Computed values

Experimentally, TiSi2 (Fddd) has a work function of 4 eV (approximate mid-value of reported values).
Q: What does GGA-PBEsol give for a (100)-oriented C54-titanium disilicide surface (5.9 Å film)?
A: The workfunction is 4.0 eV.

Experiment gives TaSi2 (P6222) a work function of 4.71 eV (298 K).
Q: What does PW91 give for a (0001)-oriented C40 tantalum disilicide surface in P6422, #181 (4.4 Å film)?
A: The workfunction is 4.2 eV.